DFT results

Formula, Case, Functional, Remark, Result
substitutional Zn on the Nb site in amorphous Ni60Nb40, unweighted average over sites, PBEsol on r²SCAN geometries, not checked against measurements; a learned potential made the glass; only 2 sites gave a value; sites were chosen for an easy hop of the host's atom, binding energy to a neighbouring Nb vacancy (positive if they attract) -0.12 eV; barrier to hop into a neighbouring Nb vacancy 0.46 eV
substitutional Re on the Nb site in amorphous NbN, unweighted average over sites, RPBE on r²SCAN geometries, not checked against measurements; a learned potential made the glass; sites were chosen for an easy hop of the host's atom, binding energy to a neighbouring Nb vacancy (positive if they attract) -0.02 eV; barrier to hop into a neighbouring Nb vacancy 1.54 eV; activation energy of the vacancy hop relative to Nb's own (barrier difference less binding) 0.11 eV